Calculated properties

Sn-segregated Cu(111)/Mo(110) coincidence interface (substitution on the most open Cu site at one solute atom per 1.11 nm², 10:8 surface-cell supercell, twisted 5.3°, Mo strained by 0.3% and -1.7%) was studied in r²SCAN (remark: not checked against measurements; an idealized interface, with no sites tried inside the Mo), where its impurity segregation energy with respect to the substitutional position in bulk Cu (negative = attractive) equals -0.38 eV. Within r²SCAN, Ni impurity at the fcc-Cu Σ13(431)[-111] STGB (most compressed Cu substitutional site, solute coverage 1/0.98 nm⁻²) (remark: this method missed its lab check) is found to have an impurity segregation energy with respect to the substitutional position in bulk Cu (negative = attractive) of 0.02 eV. W-segregated Cu(111)/Ti(0001) coincidence interface (most compressed Cu site, 0.66 nm² per solute atom, 4:3 surface-cell supercell match, 30° in-plane twist, strain of -0.6% and -0.6% applied to Ti) was studied in r²SCAN (remark: not checked against measurements; an idealized interface, with no sites tried inside the Ti), where its impurity segregation energy with respect to the substitutional position in bulk Cu (negative = attractive) equals -0.12 eV. Within r²SCAN, interfacial Re in the Cu(111)/Ta-TaN(0001) coincidence interface (Ta-terminated TaN, WC structure type) (Cu-site substitutional solute 1.1 Å off the interface plane, 1 solute per 0.66 nm², 4:3 surface-cell ratio, 30° in-plane rotation, TaN under -0.6% and -0.6% strain) (remark: not checked against measurements; an idealized interface, with no sites tried inside the TaN) is found to have an impurity segregation energy with respect to the substitutional position in bulk Cu (negative = attractive) of -0.97 eV. Bi at the Cu(001)/TiN(001) coincidence interface (solute coverage 1 atom per 0.83 nm², 13:9 coincidence cell, 33.7° rotation, TiN strained 1.5% and 1.5%) was studied in r²SCAN (remark: not checked against measurements; an idealized interface, with no sites tried inside the TiN), where its lowest segregation energy, referenced to a substitutional site in bulk Cu (negative values favour segregation) equals -1.29 eV. Within r2SCAN+rVV10, Cl at the coincidence interface of Cu(111) with two sheets of 2H-MoS2 (substitutional at the Cu site under greatest compression, 1.04 nm² per solute, 19:12 supercell matching, rotation 6.6°, in-plane strain in MoS2 of -0.2% and -0.2%) (remark: not checked against measurements; an idealized interface, with no sites tried inside the MoS2) is found to have an impurity segregation energy with respect to the substitutional position in bulk Cu (negative = attractive) of 0.06 eV. Within r²SCAN, Sb at the coincidence interface of Cu(111) with Ru(0001) (substituting on the most open Cu site, one solute atom per 0.72 nm², matched at 13:12 surface cells, rotated by 16.1°, Ru strained by -2.7% and -2.7%) (remark: not checked against measurements; an idealized interface, with no sites tried inside the Ru) is found to have an impurity segregation energy with respect to the substitutional position in bulk Cu (negative = attractive) of -0.37 eV.